Computed values

Compound	Space group	System	Method	Remark	Result
C2I4O2Pt2	C2/c	-1.6% biaxial strain in the (010) plane	HSE06+D3(BJ)	-	calculated smallest direct gap 2.644 eV; hole mass (harmonic mean over directions) 1.768 m_e
orthorhombic Ga$_2$In$_2$BAs$_5$	Imm2, No. 44	Imm2 configuration, 20% heteroatomic pairs	PBEsol+D3	doubtful: it includes the strain energy of another functional's geometry	energy relative to the I-4m2 order -1.496 meV/atom